First-principles data

Compound & Symmetry & Method & Directionally averaged hole effective mass (harmonic mean) [m₀] & Voigt–Reuss–Hill shear modulus [GPa] & Hill-averaged Young's modulus [GPa] & Second-order elastic constant C11 [GPa] & Second-order elastic constant C12 [GPa] \\
\hline
Mg2CdZnSe4 & No. 115 & DFT-PBEsol & 0.347 & 17.15 & 46.38 & 81.28 & 29.74 \\